Compound & Theory & Remark & Result \\
\hline
Mn₃W–alumina interface & DFT-r2SCAN & a learned potential made the glass & work function of the parted electrode 4.162 eV; unrelaxed work of separation 2.464 J/m² \\
Pnma GeS(100) on P3121 Te(10-10) & r²SCAN+rVV10 & - & work of separation 0.32 J/m²; shortest distance across 3.43 Å; interface dipole 0.01 eV \\
Cd₃Sn–silica interface & DFT-r2SCAN & a learned potential made the glass & effective work function 4.094 eV; work function of the parted electrode 4.074 eV; unrelaxed work of separation 0.175 J/m² \\
HgCdTe₂(112) [P4̄m2] [zincblende (110)]/zirconia(110) [Fm3̄m] interface & r²SCAN+rVV10 & - & work of separation 0.66 J/m²; shortest distance across 2.11 Å; interface dipole 1.49 eV \\